{"formula": "SrCu3SO3", "sg": "Pm", "xc": "r2SCAN meta-GGA", "density of states within about 0.4 eV of the Fermi level [states/eV per atom]": 0.283, "highest zone-centre vibration of the computed cell [cm⁻¹]": 535.3}
{"formula": "Sc₂Au₂CuAg", "sg": "No. 139", "xc": "r2SCAN meta-GGA", "density of states within about 0.4 eV of the Fermi level [states/eV per atom]": 0.345}
{"formula": "Sr₂Au₂Zn₃Si₃", "sg": "No. 5", "xc": "HSE12+SOC", "density of states within about 0.4 eV of the Fermi level [states/eV per atom]": 0.279}
{"formula": "TaTiHf₂Nb₂Si₄", "sg": "No. 10", "xc": "r2SCAN+D3(BJ)", "density of states within about 0.4 eV of the Fermi level [states/eV per atom]": 0.350, "energy of mixing from TaTiNb4Si4 and TaTiHf4Si4 in the P4/m structure [meV/atom]": -6.599}
{"formula": "Zr₂CrMnFe₂", "sg": "No. 12", "xc": "r2SCAN+rVV10", "remark": "doubtful", "density of states within about 0.4 eV of the Fermi level [states/eV per atom]": 0.859, "spin polarisation near the Fermi level [%]": 6.66, "largest spin moment on one atom [μB]": 2.967, "energy of mixing from Zr2CrMn3 and Zr2CrFe3 in the R-3m structure [meV/atom]": -70.53}
{"formula": "V₂Sn₃S₇Se₃", "sg": "No. 156", "xc": "TASK", "density of states within about 0.4 eV of the Fermi level [states/eV per atom]": 0.346, "spin polarisation near the Fermi level [%]": 81.14, "largest spin moment on one atom [μB]": 1.764}
{"formula": "Zr₃V₂NbN₆", "sg": "No. 156", "xc": "vdW-DF3-opt1", "density of states within about 0.4 eV of the Fermi level [states/eV per atom]": 0.597}
{"formula": "SrCaRu₂Ge₂", "sg": "No. 99", "xc": "HSEsol", "density of states within about 0.4 eV of the Fermi level [states/eV per atom]": 0.236}